Computed values

TaRu5 in P4/mmm / LDA / mean density of states in a window of roughly ±0.2 eV centred on E_F 0.997 states/eV per atom
β-MoB / HLE17 / mean density of states in a window of roughly ±0.2 eV centred on E_F 0.476 states/eV per atom / average electron speed at the Fermi level 5.383 10⁵ m/s
Mn4Pd3Fe in P4/mmm / LDA / mean density of states in a window of roughly ±0.2 eV centred on E_F 0.820 states/eV per atom / spin polarization around the Fermi energy -30.66 % / maximum atom-resolved spin moment 3.869 Bohr magnetons
Rh3Sn in P6_3/mmc, on the lattice of Ni3Sn / r2SCAN (remark: doubtful) / mean density of states in a window of roughly ±0.2 eV centred on E_F 0.664 states/eV per atom
NbCo2B4 in Immm / r2SCAN / mean density of states in a window of roughly ±0.2 eV centred on E_F 0.252 states/eV per atom
LaNi2Si2 in I4/mmm / r2SCAN / mean density of states in a window of roughly ±0.2 eV centred on E_F 0.736 states/eV per atom
Pb2TiNbO6 in P4/mmm, -1% biaxial strain in the (001) plane / r²SCAN+rVV10+SOC / mean density of states in a window of roughly ±0.2 eV centred on E_F 0.280 states/eV per atom / strain energy 3.037 meV/atom / average in-plane stress (σ_xx + σ_yy)/2 (tensile > 0) -4.013 GPa
ScMnAsO in P4/nmm / r2SCAN / mean density of states in a window of roughly ±0.2 eV centred on E_F 0.443 states/eV per atom / spin polarization around the Fermi energy 12.21 % / maximum atom-resolved spin moment 3.651 Bohr magnetons
Gd3ScO in Pm-3m, at 4.5 GPa / PBEsol (remark: not the ground state) / mean density of states in a window of roughly ±0.2 eV centred on E_F 0.903 states/eV per atom / spin polarization around the Fermi energy -26.61 % / maximum atom-resolved spin moment 6.924 Bohr magnetons
Zn5Cu4 in I4/mmm, at 4 GPa / HSEsol / mean density of states in a window of roughly ±0.2 eV centred on E_F 0.174 states/eV per atom
CaRu2Al3 in P4/mmm / OFR2 / mean density of states in a window of roughly ±0.2 eV centred on E_F 0.536 states/eV per atom
NiAsS in Pmn2_1 / r²SCAN+rVV10 / mean density of states in a window of roughly ±0.2 eV centred on E_F 0.591 states/eV per atom
WAlO4 in Cmmm / HSE06 / mean density of states in a window of roughly ±0.2 eV centred on E_F 0.048 states/eV per atom
HfTiPtSe6 in P3m1 / LDA / mean density of states in a window of roughly ±0.2 eV centred on E_F 0.212 states/eV per atom
CrRh3 in P6_3/mmc / r²SCAN+rVV10 / mean density of states in a window of roughly ±0.2 eV centred on E_F 1.077 states/eV per atom / spin polarization around the Fermi energy 26.46 % / maximum atom-resolved spin moment 2.824 Bohr magnetons
TaTiN in P31m / r²SCAN-L / mean density of states in a window of roughly ±0.2 eV centred on E_F 0.392 states/eV per atom